Calculations on Sr6TeSe5 (C2/m) (at 600 K) with r2SCAN+rVV10 yield a phonon thermal conductivity of 3.5 W/m·K, an isotopically pure κ_ph of 3.5 W/m·K, a lattice thermal conductivity at a crystallite size of 100 nm of 2.7 W/m·K, a phononic thermal diffusivity of 2.6 mm²/s, a constant-volume volumetric heat capacity ρc_v of 1.31 MJ/(m³ K) and a heat-capacity-weighted anharmonic linewidth (% of frequency) of 2.1.
Calculations on Ca3Mn2Si4O14 (C2/c, No. 15) (absolute temperature 300 K) with r2SCAN+U yield a phonon thermal conductivity of 2.0 W/m·K, an isotopically pure κ_ph of 2.0 W/m·K, a lattice thermal conductivity at a crystallite size of 100 nm of 1.8 W/m·K, a phononic thermal diffusivity of 0.83 mm²/s, a constant-volume volumetric heat capacity ρc_v of 2.39 MJ/(m³ K) and a heat-capacity-weighted anharmonic linewidth (% of frequency) of 2.8.
With r2SCAN+rVV10, we obtain for chalcopyrite ZnGeSb2 (absolute temperature 600 K) a phonon thermal conductivity of 7.3 W/m·K, an isotopically pure κ_ph of 7.4 W/m·K, a lattice thermal conductivity at a crystallite size of 100 nm of 3.7 W/m·K, a phononic thermal diffusivity of 5.0 mm²/s, a constant-volume volumetric heat capacity ρc_v of 1.46 MJ/(m³ K) and a heat-capacity-weighted anharmonic linewidth (% of frequency) of 1.6.
Calculations on Li3CeBi2 (P-3m1) (at 600 K) with r2SCAN yield a phonon thermal conductivity of 1.8 W/m·K, an isotopically pure κ_ph of 1.8 W/m·K, a lattice thermal conductivity at a crystallite size of 100 nm of 1.4 W/m·K, a phononic thermal diffusivity of 1.1 mm²/s, a constant-volume volumetric heat capacity ρc_v of 1.68 MJ/(m³ K) and a heat-capacity-weighted anharmonic linewidth (% of frequency) of 6.3.